First-principles data

With r²SCAN+rVV10 shifted to the HSE06 gap, we obtain for C14H13NO (space group Pc) an Abbe number of 7.0.
Calculations on C18H5F5 (space group No. 2) with r²SCAN+rVV10 shifted to the HSE06 gap yield an Abbe number of 3.5.
Calculations on zinc platinum fluoride (ZnPtF5) (space group No. 15) with r²SCAN shifted to the HSE06 gap yield an Abbe number of 3.3.
Calculations on C14H16N2O (space group No. 2) with r²SCAN+rVV10 shifted to the HSE06 gap yield an Abbe number of 8.9.
With r²SCAN+rVV10 shifted to the HSE06 gap, we obtain for C12H6N4 (space group No. 2) an Abbe number of 11.
With r²SCAN shifted to the HSE06 gap, we obtain for strontium palladium fluoride (SrPdF5) (space group No. 15) an Abbe number of 5.0.
Calculations on RbBrCl (space group No. 139) with r²SCAN+rVV10 shifted to the HSE06 gap yield an Abbe number of 7.2.
Calculations on CNS2F5 (space group No. 2) with r²SCAN+rVV10 shifted to the HSE06 gap yield an Abbe number of 25.